Calculated properties

rev-vdW-DF2 predicts that Mo(OH)Cl* decomposition to Mo(OH)* + Cl* over Mo/N-terminated β-Mo<sub>2</sub>N(001) (remark: this method missed its lab check) has an activation barrier from the adsorbed reactant of 0.78 eV.
optB88-vdW//rev-vdW-DF2 predicts that the reaction CCHCH2CCCH2CH2CO* → CCHCHCCCH2CH2CO* + H* on Ru(0001) (remark: the same calculation in rev-vdW-DF2 missed its lab check) has an activation barrier from the adsorbed reactant of 0.75 eV.
rev-vdW-DF2 gives the reaction SiCl2I2* → SiCl2I* + I* on Si-terminated NbSi2(10-12) (remark: this method missed its lab check; the saddle is mainly another motion than the bond's breaking) an activation barrier from the adsorbed reactant of 0.17 eV and an energy of the transition state relative to the gas-phase reactant of -0.52 eV.
RPBE//rev-vdW-DF2 gives breakdown of COOH already adsorbed on rhodium (111) into CO* and OH* an activation barrier from the adsorbed reactant of 0.48 eV.